First-principles data

We ran transition-state theory on ωB97M-V//r2SCAN+rVV10 (no better than guessing on published processes) on the initial uptake of HfCl4 with no inhibitor on Si(100)-(2×1), with one Cl on each dimer atom versus amorphous SiO2 with 4.1 OH per nm² (precursor at 10 Pa) (remark: r2SCAN+rVV10 missed its lab check on sticking probabilities; first steps on ideal surfaces, not a film's selectivity; one patch of a glass that a learned potential made; the limits are for a further step that takes 1 s or no time; the slab has a lower form; this approach missed its lab check on selectivity; uptake on Cl-terminated Si is rough) and found that its lower bound on log10 of the ratio of the uptake rate on Cl-terminated Si to that on SiO₂ at 150 °C is -36.5, its lower bound on log10 of the ratio of the uptake rate on Cl-terminated Si to that on SiO₂ at 250 °C is -32.6, its lower bound on log10 of the ratio of the uptake rate on Cl-terminated Si to that on SiO₂ at 350 °C is -29.9, its upper-bound log10 relative uptake rate on Cl-passivated Si with respect to SiO₂ at 150 °C is -27.3, its upper-bound log10 relative uptake rate on Cl-passivated Si with respect to SiO₂ at 250 °C is -23.0 and its upper-bound log10 relative uptake rate on Cl-passivated Si with respect to SiO₂ at 350 °C is -20.0.